DFT results

crystal & case & method & remark & result \\
\hline
H-terminated Si(110) (one H per surface Si atom) & etch step (*Si)(*SiH)2Si• + XeF2(g) → (*Si)(*SiH)2SiF + XeF(g) (the dangling bond taking F from XeF2), 1.25 nm² slab model & r2SCAN+rVV10 & its k-points omit Γ, so the gap may be too wide & computed thin-slab bandgap (before the etch step, surface states included) 1.21 eV; computed thin-slab bandgap (transition state, surface states included) 0.76 eV \\
α-quartz SiO2(10-10) with 7.6 vicinal silanols per nm² & etch step (*O)SiF3 + H2O(g) → *OH + SiF3(OH)(g) (H2O breaking the last Si-O back bond; once the site has reacted with 2 HF), 1.31 nm² cell & r2SCAN+rVV10 & - & computed thin-slab bandgap (before the etch step, surface states included) 6.17 eV; computed thin-slab bandgap (transition state, surface states included) 6.06 eV; computed thin-slab band gap including surface states after the reaction step and removal of any gaseous product 6.32 eV \\
β-phase Si$_3$N$_4$(0001) at coverages of 6.0 NH$_2$ nm⁻² and 6.0 NH nm⁻² & reaction N-H* + Si2H6 → N-SiH2(SiH3)* + H2 (first ligand exchange), lateral cell size 1.50 nm² & r2SCAN+rVV10 & - & computed thin-slab band gap including surface states after the reaction and removal of any gaseous product 3.90 eV \\